First-principles data

According to DFT-r2SCAN, a (11-20) slab of Cu2CoRu (P3m1, #156) (film 7.7 angstroms in thickness) (remark: doubtful: it includes the strain energy of another functional's geometry) has a surface energy σ of 2.16 J/m².
According to DFT-PBE, the (010) surface of Sc3AlN4 (C2/m) (7.8 Å film) has a surface energy σ of 2.59 J/m².
According to DFT-r2SCAN, the (010) surface of Ni2GeSi (P21/m) (3.4 Å film) (remark: doubtful: it includes the strain energy of another functional's geometry) has a surface energy σ of 1.43 J/m².
At the DFT-r2SCAN level, a (110) slab of fluorite-type nickel disilicide (film 5.8 angstroms in thickness) shows a surface energy σ of 1.42 J/m².
According to PET-MAD-S 1.6 (machine-learned potential), a (10-10) slab of w-boron nitride (P6_3mc, #186) (film 11.0 angstroms in thickness) has a surface energy σ of 2.19 J/m².
At the PET-MAD-S 1.6 (machine-learned potential) level, a (11-20) slab of ordered Cd0.5Hg0.5Te (P3m1, #156) (film 6.9 angstroms in thickness) shows a surface energy σ of 0.23 J/m².
According to DFT-PBE, a (11-20) slab of delta1-molybdenum mononitride (film 7.2 angstroms in thickness) has a surface energy σ of 1.89 J/m².
According to DFT-PBEsol, a (10-10) slab of hcp zinc (P6_3/mmc, #194) (film 9.0 angstroms in thickness) has a surface energy σ of 0.83 J/m². As measured, Zn (P63/mmc) has a mean surface energy of 0.83 J/m² (solid at melting point).
According to PET-OMat-S (machine-learned potential), a (010) slab of NiIrGeSi (Pmc2_1, #26) (film 11.8 angstroms in thickness) has a surface energy σ of 2.30 J/m².
According to MEAM (force field), a (001) slab of B19 PtMo (film 4.9 angstroms in thickness) has a surface energy σ of 2.24 J/m².
According to DFT-PBEsol, a (010) slab of ordered Sr0.5Ca0.5H2 (Pmc2_1, #26) (film 20.8 angstroms in thickness) has a surface energy σ of 0.70 J/m².
At the PET-OMat-S (machine-learned potential) level, a (010) slab of NbZrHfN3 (Imm2, #44) (film 4.5 angstroms in thickness) shows a surface energy σ of 1.17 J/m².
At the MACE-MPA-0+D3(BJ) (machine-learned potential) level, the (11-20) surface of ScGaN2 (P3m1) (5.1 Å film) shows a surface energy σ of 1.68 J/m².
At the DFT-PBE level, the (100) surface of α-cristobalite SiO2 (P41212) (10.1 Å film) (remark: doubtful: it includes the strain energy of another functional's geometry) shows a surface energy σ of 1.90 J/m². Experimentally, SiO2 (amorphous) has a mean surface energy of 0.26 J/m² (296 K, total surface energy (enthalpy), heat of solution).
At the Buckingham (force field) level, a (001) slab of titanium dioxide-II (Pbcn, #60) (film 4.9 angstroms in thickness) shows a surface energy σ of 1.77 J/m². When TiO2 (rutile, P42/mnm) is measured, the mean surface energy is 2.2 J/m² (surface enthalpy).
According to EAM (force field), a (001) slab of aluminum (Fm-3m, #225) (film 4.0 angstroms in thickness) has a surface energy σ of 1.08 J/m². In the lab, Al (Fm-3m) shows a mean surface energy of 0.98 J/m².
At the PET-OMat-S (machine-learned potential) level, a (100) slab of perovskite sodium antimonate (Pnma, #62) (film 8.2 angstroms in thickness) shows a surface energy σ of 1.08 J/m².
At the DFT-PBE level, a (001) slab of Bi2In2Ni3 (C2/m, #12) (film 5.1 angstroms in thickness) (remark: doubtful: it includes the strain energy of another functional's geometry) shows a surface energy σ of 0.32 J/m².
According to SevenNet-0 (machine-learned potential), a (100) slab of Zn3S2Se (Imm2, #44) (film 5.7 angstroms in thickness) has a surface energy σ of 0.42 J/m².
At the PBE+D3(BJ) level, a (110) slab of monoclinic gallium oxide (film 6.0 angstroms in thickness) (remark: doubtful: it includes the strain energy of another functional's geometry) shows a surface energy σ of 1.34 J/m².
At the DFT-r2SCAN level, a (11-20) slab of ordered Ga0.5Al0.5Bi (P3m1, #156) (film 6.7 angstroms in thickness) shows a surface energy σ of 0.40 J/m².
At the SCAN level, a (111) slab of OsMg2H6 (Fm-3m, #225) (film 15.3 angstroms in thickness) (remark: doubtful: it includes the strain energy of another functional's geometry) shows a surface energy σ of 0.56 J/m².
At the PET-OMat-S (machine-learned potential) level, a (11-20) slab of TaCuO3 (R-3c, #167) (film 7.8 angstroms in thickness) shows a surface energy σ of 0.86 J/m².
According to MACE-MPA-0 (machine-learned potential), a (010) slab of NbTaO5 (P2_1/m, #11) (film 5.8 angstroms in thickness) has a surface energy σ of 0.58 J/m².